MACE-MPA-0 (machine-learned potential) run on MnFe2Co3 (P4/mmm) finished: second-order elastic constant C44 = 138.8 GPa, Poisson's ratio (Hill) = 0.286, v_L (polycrystal) = 6.469 km/s, transverse sound velocity v_t of the polycrystalline aggregate = 3.544 km/s, Debye temperature (elastic) = 517.5 K